{"formula": "rhombohedral Lu₂GeSe", "sg": "R3̄m", "xc": "r2SCAN", "average DOS within approximately ±0.2 eV of the Fermi level [states/eV per atom]": 0.135, "shear modulus (VRH average) [GPa]": 50.93, "aggregate Young's modulus Y (VRH) [GPa]": 123.8, "elastic tensor component C11 [GPa]": 134.8, "elastic tensor component C12 [GPa]": 39.11, "elastic tensor component C13 [GPa]": 42.99}
{"formula": "Ti2InN", "sg": "P63/mmc", "case": "+1.6% biaxial strain in the (10-10) plane", "xc": "r2SCAN-L", "average DOS within approximately ±0.2 eV of the Fermi level [states/eV per atom]": 0.565}